Computed values

r²SCAN gives Ga2Zn9Y3 in Immm a R at λ = 450 nm of 55 %, a R at λ = 550 nm of 57 %, a R at λ = 633 nm of 61 % and a R at λ = 650 nm of 62 %. r2SCAN+rVV10 gives Cs2RbScBr6 in Pmmn a hull distance of 34 meV per atom, a crystal binding energy relative to isolated atoms of 3.57 eV/atom and a crystallographic density Dx of 3.65 g/cm3. r²SCAN predicts that InLa3O3 in C2/m has a rigidity modulus of 35.3 GPa, an elastic modulus of 91.8 GPa, a Poisson's coefficient ν of 0.30, a crystallographic density Dx of 6.05 g/cm3, a modulus of hydrostatic compression of 76.3 GPa and an elastic anisotropy (universal index) of 0.12. r2SCAN with spin–orbit coupling predicts that zirconyl sulfate (ZrO(SO4)) in Pnma has a r2SCAN gap with SOC of 4.31 eV. r²SCAN predicts that Sc2CoSn6 in Cmmm has a number of 5p electrons per tin atom in filled states of 2.7 and an occupied Sn 5p band centre relative to EF of -3.22 eV. r2SCAN+rVV10 predicts that CaTl3K3Br8 in R-3m has a formation energy per atom of -1.61 eV/atom. r²SCAN predicts that Sc4Rh5Ga in P4/mmm has a V/N of 15.9 Å3/atom. r²SCAN predicts that InRh4Y3 in P4/mmm (remark: metallic, and in good metals electrons carry most of the heat) has a Pugh's ratio B/G of 2.95, a longitudinal speed of sound of 4.60 km s⁻¹, a speed of sound (transverse waves) of 2.22 km s⁻¹, an average speed of sound of 2.50 km s⁻¹, a Debye temperature of 279 K and a κ_min of 0.71 W/(m·K). r2SCAN+rVV10 shifted to the HSE06 gap predicts that C10H12CoN6O6 in C2/c has a 589 nm index of refraction with vibration direction approximately normal to (100) of 1.73, a refractive index for 589 nm light polarised parallel to the b-axis of 1.83 and a 589 nm refractive index for polarization 6° off the c-axis of 1.99. r²SCAN predicts that CrZr2S4 in C2/m has a dNN(Cr–S) of 2.46 angstrom and a dNN(Zr–S) of 2.56 angstrom. r²SCAN gives Sn4NiSr in Cmcm a ρλ product along the least favorable axis of 16.3 ×10⁻¹⁶ Ω m². r²SCAN predicts that YZr5Zn6 in Immm has an intraband plasma frequency of 2.64 eV, a √⟨v_F²⟩ of 3.05 ×10⁵ m/s, a ρλ of 22.8 ×10⁻¹⁶ Ω m², a lowest Drude plasma frequency of 2.46 eV, a largest principal plasma frequency of 2.82 eV and a ρλ along the most favorable axis of 20.8 ×10⁻¹⁶ Ω m². r2SCAN+U predicts that MgMn2B2O6 in R-3 has a mean net atomic charge of Mg from Bader analysis of 1.77 e, a mean net atomic charge of Mn from Bader analysis of 1.52 e, a mean net atomic charge of B from Bader analysis of 2.41 e and a mean net atomic charge of O from Bader analysis of -1.61 e. r²SCAN predicts that K5BrO6 in C2/m has an effective mass of holes in a direction inclined at 2° to [10−1] of 9.1 m_e, an effective mass of holes in a direction inclined at 5° to [101] of 9.5 m_e and a hole effective mass along [010] of 27 m_e. r²SCAN predicts that Mg2Ni3Ge2 in Pmma has a theoretical band gap of 0.00 eV. r2SCAN shifted to the HSE06 gap predicts that CaGeN2 in Pna2_1 has an E_onset (direct absorption, α = 1/μm) of 4.28 eV, a theoretical E_onset − Eg of 0.04 eV, an E_onset (direct absorption, α = 10/μm) of 5.05 eV, a linear absorption coefficient (direct transitions, 589 nm) of 0.00 per μm and an ideal solar cell efficiency η (thickness L = 0.5 μm, direct absorption) of 0.0 %. r2SCAN shifted to the HSE06 gap gives OsLi2O5 in Cc a refractive index along the c axis at 589 nm of 2.25, a refractive index for 589 nm light polarised parallel to the b-axis of 2.38 and a refractive index at 589 nm normal to the bc plane of 2.51. r²SCAN predicts that Sr2ScRuO6 in C2/m has a V/N of 12.7 Å3/atom. r²SCAN gives double perovskite CaBa2TeO6 a band gap pressure coefficient of 75.3 meV/GPa, a theoretical volume deformation potential of the band gap aV of -8.86 eV, a theoretical aV (lowest direct gap) of -8.86 eV and a modulus of hydrostatic compression of 118 GPa. r²SCAN predicts that C36 Laves phase Co2Ti has a d ln M/d ln V of 1.67 and a modulus of hydrostatic compression of 174 GPa. r2SCAN+rVV10 shifted to the HSE06 gap gives Ca5O6H2 in P-3m1 a refractive index in the long-wavelength limit of 1.75, a high-frequency dielectric constant of 3.06, a refractive index at a wavelength of 589 nm of 1.77, an optical birefringence (λ → ∞) of 0.003, a birefringence at 589 nm of 0.005 and an Abbe number (νd) of 45. r2SCAN+rVV10 gives HfK3S3 in C2/m a formation energy per atom of -1.50 eV/atom. r2SCAN+rVV10 predicts that Ba2CuAsP in Cmc21 has a number of 4p electrons per arsenic atom in filled states of 4.5, an occupied As 4p band centre relative to EF of -1.44 eV, a number of 3p electrons per phosphorus atom in filled states of 4.7 and an occupied P 3p band centre relative to EF of -1.89 eV. r2SCAN+rVV10 predicts that Pt3SnBi5 in P2/m has a theoretical band gap of 0.00 eV. r2SCAN+U gives LaCeBr5 in P21/m a V/N of 32.8 Å3/atom. r2SCAN+rVV10 gives SnHgK2Te4 in I-42m a hull distance of 0.0 meV per atom, a crystal binding energy relative to isolated atoms of 2.70 eV/atom, a crystallographic density Dx of 5.58 g/cm3 and an E_form (SOC) of -0.693 eV/atom. r2SCAN+rVV10 predicts that C7H9ClN4O4S in P-1 has a formation energy per atom of -0.10 eV/atom. r²SCAN gives La6Ru2Ag in C2/m an ε1 at 633 nm of 0.32 and a dielectric loss factor ε″ at 633 nm wavelength of 22. r2SCAN+U predicts that LiMnVP3O12 in P-1 has a number of 2p electrons per oxygen atom in filled states of 5.0 and an occupied O 2p band centre relative to the VBM of -3.54 eV. r2SCAN+U predicts that FeBa3Sb2O9 in C2/m has a formation energy per atom of -2.39 eV/atom. r2SCAN+U gives NiBa2F6 in P-3m1 a hull distance of 0.0 meV per atom and a crystallographic density Dx of 5.76 g/cm3. r2SCAN+rVV10 predicts that CuYKS3 in P2_1/m has an electric field gradient (EFG) Vzz at copper nuclei of -5.57 ×10²¹ V/m², an EFG asymmetry parameter η at the Cu site of 0.05, a magnitude of e²qQ/h at the Cu site of 29.6 MHz and a highest nuclear quadrupole resonance frequency of copper of 14.8 MHz.